Simulation summary

the gas-phase protolysis TaBr3I2 + HI → TaBr2I3 + HBr was studied in ωB97X-D3(BJ), where its Δ‡S at 298 K and 1 bar (singlet PES, referenced to separated reactants) equals -156.0 J/(mol K) and its ΔZPE‡ (singlet, relative to separated reactants) equals -3.6 kJ mol⁻¹.

Hf on In's site next to interstitial O in bixbyite In2O3 (space group Ia-3) (in its lowest form at each charge) was studied in DD-r²SCAN (remark: not checked against measurements), where its relaxation volume in charge state +1 with the Fermi level at the valence band maximum equals 6.6 Å3, its relaxation volume of the defect with charge +1, electron chemical potential at the CBM equals 12.3 Å3, its (dE_f/dε_∥)_min over orientations, (001) biaxial strain, tension positive, q = +1, EF = E_VBM equals -98 meV/%, its (dE_f/dε_∥)_max over orientations, (001) biaxial strain, tension positive, q = +1, EF = E_VBM equals -46 meV/%, its dE_f/dε for uniaxial stress ∥ [110] (ε > 0 in tension, q = +1, EF = E_VBM, min. over orientations) equals -59 meV/% and its max. dE_f/dε over orientations (uniaxial stress ∥ [110], tensile ε > 0, q = +1, EF = E_VBM) equals -5 meV/%.

Within ωB97M-V/SMD//B3LYP-D4, the second transition state in the aqueous cleavage of the Ge-Ge bond of Ge(OGeH3)2(GeH3)-GeH3 (a cluster model of germanium under its native oxide) by OH⁻ (3 further explicit waters, etchant at 1 mol/L, associative path; at this point: Ge-Ge breaks) is found to have a Wiberg bond order between the central Ge and the leaving Ge of 0.22, a central Ge atomic charge (IAO) of 1.24 e and an intrinsic atomic orbital (IAO) charge of the departing germanium of -0.35 e.

Within HISS, H_i defect in amorphous In-Ga-Zn oxide, cation ratio In:Ga:Zn = 5:1:6 (Δμ = 0 relative to ½H2, EF = CBM, sample 7 with 162 atoms) (remark: a learned potential made the glass; not checked against measurements) is found to have a min. E_f over sites (charge state +1) of -1.17 eV.

Within ωB97M-V/C-PCM//B3LYP-D4, the aqueous cleavage of the Si-N bond of Si(NH2)F2-N(SiH3)2 (a cluster model of silicon nitride) by HO2⁻ (keeping its O-O bond) (3 further explicit waters, etchant at 1 mol/L, associative path) (remark: this method missed its lab check; in ωB97M-V/SMD it lies below a neighboring minimum, so is no barrier from that side) is found to have a ΔG_TS4 relative to the sum of the isolated reactants (transfer of 2 H, T = 25 °C) of -12.3 kJ mol⁻¹.

Within harmonic transition-state theory on optB88-vdW//rev-vdW-DF2, the reaction Zr(MeCp)(CH3)* → Zr(MeCp)* + CH3* on Al-terminated D023-ZrAl3(110) (remark: the same calculation in rev-vdW-DF2 missed its lab check on barriers) is found to have a log10 kf(200 °C) in s⁻¹ of 8.6, a log10 kf(300 °C) in s⁻¹ of 9.5, a log10 kf(400 °C) in s⁻¹ of 10.2 and a log10 kb (s⁻¹ per site, unit coverages) at 300 °C of 6.9.

Within r²SCAN+rVV10, a polar o-phase (Pca21) HfO2 (001) film with 6 layers of metal ions and vacuum on both sides (polar axis c, with 2 × (O added as a peroxide) on each face per 26 Å² cell, faces named by its polarization as cut) (remark: not checked against measurements; the film left that phase as it relaxed, and what it became depends on the search; rough, as the bare film leaves this phase) is found to have a reaction energy per O added to the bare film as a peroxide from O2 (negative if favourable) of 0.228 eV.

Within r²SCAN+rVV10, the etch step (*Si)2(*SiCl)GeCl + Cl(g) → (*Si)(*SiCl)GeCl2 + *Si• (Cl• breaking the Ge-Si back bond, from the Ge side) on Si0.5Ge0.5(100)(2×1) with one Cl per dimer atom (four-coordinate germanium site, initial bond distances 2.16 Å to chlorine and 2.40, 2.41 and 2.46 Å to silicon, 1.22 nm² cell) (remark: not checked against measurements; its electronic state is in doubt; one random arrangement of the alloy; without the halogen atom's spin-orbit coupling) is found to have a reaction energy relative to the separated reactants of -1.29 eV.

Within RPBE, a Zn monomer on Ni(100) (remark: the same calculation in r2SCAN+rVV10 missed its lab check on barriers) is found to have a ΔE_hop, easy direction of 0.381 eV.

Within PBEsol on r²SCAN geometries, one impact of a neutral 25 eV Ar atom on β-Si3N4(0001) with 6.0 NH2 and 6.0 NH per nm², after adding 5.3 HCl per nm² (incidence along the normal, impact parameter b = 1.22 Å to H at height 4.1 Å above the top and b = 0.33 Å to H at height 3.1 Å above the top, aimed 0.1 Å from the highest Si atom, slab at 0 K, at maximum projectile force) (remark: not checked against measurements; one trajectory, not a mean) is found to have a potential energy with respect to the substrate at rest and the projectile at infinite separation of 5.57 eV.

HfO2:(Al,H) in the polar Pca2₁ phase, 6.25% cation-site Al and 3.12% anion-site H (unstressed, disorder represented by a single Hf30Al2O62H2 quasirandom cell) was studied in PBEsol (remark: not checked against measurements), where its polycrystalline bulk modulus in the Hill approximation equals 204 GPa and its shear modulus (Voigt–Reuss–Hill average) equals 103 GPa.

An In_P center in indium monophosphide (charge +3, spin 1/2, about Cs symmetry, nucleus: In with 3 P at 2.49 to 2.56 Å and 1 In at 2.87 Å, 2.87 Å from the atom with the most spin, mean of 2 alike) was studied in PBEsol on HSE06 geometries (remark: this charge is never the stable one), where its spin density integrated over the atom's Voronoi cell equals 0.128 electrons.

Within r²SCAN+rVV10//rev-vdW-DF2, the bond-breaking step CH3OH* → CH2OH* + H* on chlorine-precovered ruthenium (0001), 5.9 Cl nm⁻² (in-plane cell area 1.02 nm²) (remark: not checked against measurements) is found to have a ΔE of reaction with adsorbates at infinite separation of 0.23 eV.

A Si dangling bond (backed by three O) with added Br (charge 0; 2.9 Å into the amorphous SiO2 from the interface; nearest its centre are Br at 1.1 Å, Si at 1.1 Å and O at 2.2 Å) in a stack of SiO2 film on the Si(001) substrate was studied in PBEsol on HSE06 geometries (remark: atoms' shifts narrowly missed their lab check; one small model of the interface), where its initial-state Si 2p binding energy shift due to the defect, for a single atom 1.1 Å from the defect centre equals 0.97 eV, its defect-induced ΔEB(O 1s) (initial state, averaged over 2 atoms 2.2 Å from the defect center) equals 0.26 eV, its initial-state O 1s binding energy shift due to the defect, for a single atom 2.3 Å from the defect centre equals 0.32 eV, its defect-induced ΔEB(O 1s) (initial state, averaged over 2 atoms 3.5 Å from the defect center) equals 0.01 eV, its defect-induced ΔEB(O 1s) (initial state, averaged over 2 atoms 3.6 Å from the defect center) equals -0.01 eV and its initial-state Si 2p binding energy shift due to the defect, for a single atom 3.6 Å from the defect centre equals 0.15 eV.

Within r²SCAN+rVV10, the reaction Si-O + H2 → Si-H + H-O of one molecule with one Si-O bond in borosilicate glass (Si30B8O72 model, Si:B = 15:4) (TS structure for a 1.63 Å scissile bond chosen as representative, where the attacked silicon has 4 O ligands and the leaving oxygen binds 2 Si at 124° to the bond) (remark: the glass is a bond-switching model) is found to have an attacked-Si Bader charge of 3.20 e, a net Bader charge on the departing O of -1.53 e, a Bader effective charge of the attacking H atom from the molecule of -0.61 e and a QTAIM charge of the transferred H atom of 0.57 e.

Within PBEsol + non-self-consistent spin-orbit coupling on rescaled r²SCAN geometries, cubic gold dialuminide (space group Fm-3m) (remark: not checked against measurements) is found to have a bulk ballistic conductance per unit area along [1-10] at 300 K of 0.666 ×10¹⁵ S/m².

Within PBEsol at r²SCAN's lattice, Sc_Ga–N_i in gallium mononitride (charge +2, Cs symmetry, local vibrational mode: the 3rd highest of 3, in a phonon gap) (remark: its lab check passed, but had no case like this) is found to have a harmonic frequency ω of 387 cm⁻¹.

Within r²SCAN+rVV10, single CO2 on free-standing 1L 1H-MoS2 (one molecule) with a one-ring hole of three Mo and three S columns (chemisorbed) (remark: one such state, which may not be the lowest) is found to have a centre-of-mass distance to the sheet's mid-plane of 0.02 angstrom, a COM-to-defect-center distance projected onto the sheet plane of 1.52 angstrom, a tilt angle of the molecular axis from the sheet normal of 90 degrees, an atoms-in-molecules (AIM) net charge of the molecule of -1.05 e, a min. r(O_mol···Mo_sheet) of 1.97 angstrom and a min. r(C_mol···S_sheet) of 1.89 angstrom.

Within r2SCAN, an added sulfur atom in amorphous WSi2 (in one cell, at the most stable site, with nearby atoms W 2.34, W 2.40, W 2.40, Si 2.41 Å away) (remark: a most stable site has a host atom moved to another place, and a lower one may have been missed; a learned potential made the glass) is found to have a net Bader charge of the sulfur atom of -0.99 e, an approximate V̄_S per atom of 19.1 Å3 and a maximum host-atom displacement (W atom) of 2.21 angstrom.

Within r²SCAN with HSE06 band edges, a P_i center in beta-moly disilicide (space group P6222) (remark: an unsure finite-size correction; a lower state may be missing; this method missed its lab check on levels) is found to have a ZPL of the conduction-band-to-defect transition (initial charge state +3) of 0.31 eV, a relaxation energy for electron capture in charge state +3 of 0.12 eV and a classical CC-diagram barrier to nonradiative electron trapping by a defect of charge +3 of 0.08 eV.

a polar o-phase (Pca21) ZrO2 (001) film with 6 layers of metal ions and vacuum on both sides ([001] polar axis, 1×2 in-plane cell, 2 × (OH⁻ added to the positive side, H⁺ to the negative side), 1 × Zr→Mg substitution and 1 × O vacancy in each 53 Å² cell, dopants at mid-thickness) was studied in PBEsol on r²SCAN+rVV10 geometries (remark: not checked against measurements; the doped film is only metastable; includes a rearrangement of a face), where its Mg solution energy with rocksalt MgO as source and monoclinic ZrO2 as sink equals 0.480 eV per Mg.

The reaction Al(PEt3)2* + 3 F* → AlF3(PEt3)2(g) at the added Al atom (originally bonded to 5 F) on α-AlF3(01-12) carrying one AlF3 adspecies (surface area of 1.92 nm² per cell) was studied in rev-vdW-DF2//r²SCAN+rVV10 (remark: not checked against measurements; a state may be metastable), where its desorption energy (E_des) of the etch product equals 3.29 eV.

an intermediate of the gas-phase ligand exchange Pt(CH3)2(cod) + SiH2Cl2 → PtH(CH3)(cod) + SiHCl2CH3 (singlet, whose only reacting bonds are the old Pt-C and the new Pt-H; cod: 1,5-cyclooctadiene) was studied in PW6B95-D3(BJ)//ωB97X-D3(BJ) (remark: not checked against measurements), where its ΔH(298 K) relative to separated reactants equals -14.1 kJ mol⁻¹.

Within PBEsol, C substituting for Si at the coincidence interface of tetragonal MoSi2(110) with Ta-terminated WC-type TaN(0001) (one solute atom per 0.71 nm², with TaN strained 2.8% and 2.5% to fit a 4:9 surface-cell match at 0.1° rotation) (remark: not checked against measurements; an idealized interface, with no sites tried inside the TaN; the solute relaxes over 1 Å off that site) is found to have a segregation energy at the most stable site, relative to a substitutional site in bulk MoSi2 (negative = favorable segregation) of -2.31 eV.

Within r²SCAN+rVV10, the reaction Al* + GeCl4(g) → [1 Ge in Al's place, with 1 Cl adsorbed]* + AlCl3(g) at a top Al atom (originally bonded to 3 O) on bare (0001) face of alpha-phase Al2O3 (surface area of 1.37 nm² per cell) (remark: not checked against measurements) is found to have an energy change of the conversion reaction of -0.37 eV.

Within ωB97M-V//ωB97X-D3(BJ), the gas-phase dissociation MnCp(CO)2(NCMe) → MnCp(CO)2 + MeCN (NCMe: acetonitrile) (remark: not checked against measurements; the double hybrid and the other functionals disagree; a ground state's spin is unsure) is found to have a dissociation energy at 0 K of 1.05 eV.

Within r²SCAN+rVV10, the reaction B-O + CH3OH → B-OCH3 + H-O of one molecule with one B-O bond in BPSG dielectric containing three boron and two phosphorus atoms per 14 silicon atoms (represented by Si28B6P4O75) (one reaction site chosen for a low transition state: 1.37 Å bond, attacked B 3-fold coordinated by O, leaving O linked to 1 B and 1 Si at 125° from the bond) (remark: this method missed its lab check on reaction energies; the glass is a bond-switching model) is found to have a ΔGr (T = 25 °C, pi = 1 bar for every gas) of 0.34 eV, a ΔGr (T = 400 °C, pi = 1 bar for every gas) of 0.98 eV and a ΔGr (T = 900 °C, pi = 1 bar for every gas) of 1.80 eV.

Within HSE06 on r²SCAN+rVV10 geometries, o-ZrO2 (Pca2_1) anion-doped with Se on 3.12% of the anion sublattice (unclamped Zr32O62Se2 supercell, homogeneous polarization inversion that interconverts the polar and nonpolar layers) (remark: not checked against measurements) is found to have a polarization reversal barrier of 72.9 meV per formula unit.

Within r2SCAN, an O atom (bonded to 2 Ga and 2 Zn; 3.10 Å from the defect) at an O vacancy (charge 0; the missing O was bonded to 2 In and 1 Zn; nearest metals In at 1.7 Å, In at 1.9 Å, Zn at 2.0 Å, Zn at 2.9 Å and Ga at 3.6 Å) in a-In–Ga–Zn–O with cation ratio In:Ga:Zn = 2:1:2 (remark: not checked against measurements; a learned potential made the glass; with the core hole its sign may differ) is found to have an O 1s binding energy shift in the initial-state approximation, relative to the O mean in the pristine film of 0.54 eV and an initial-state O 1s core-level shift (CLS) from the same atom's binding energy in the pristine structure of 0.07 eV.

One HF molecule in amorphous SiO2 structure of typical density obtained via bond-switching moves (at one cell's bottleneck, in a ring of 7 Si and 7 O atoms, centred 2.41 Å from the nearest atom of the undisturbed glass, closest contact H to O 1.66 Å) was studied in rev-vdW-DF2 on r²SCAN+rVV10 geometries (remark: not checked against measurements; the glass is a bond-switching model), where its permeation activation energy EP (maximum along the most favorable pathway through the glass, measured from the free gas) equals -0.09 eV and its ETS − E_min for diffusion (TS: highest point of the easiest path through the glass, min: lowest-energy site) equals 0.33 eV.

Within r2SCAN, CdTe (F-43m) with I on 1.56% of the Te sites (2.3×10²⁰ cm⁻³) (periodic array of neutral dopants, at the undoped r2SCAN+rVV10 lattice, no spin-orbit coupling) (remark: not checked against measurements) is found to have a height of the Fermi level above the conduction band bottom for rigid-band doping of the pure crystal to the same free-electron density of 0.777 eV and an electronic density of states at EF from the undoped band structure, rigidly filled with the same number of conduction electrons of 7.1e+20 per eV per cm³.

Te on S's site in free-standing monolayer WSSe (Janus 2H) was studied in HSE06 (remark: not checked against measurements), where its E_form of the neutral defect relative to elemental solid Te and α-S equals 1.11 eV.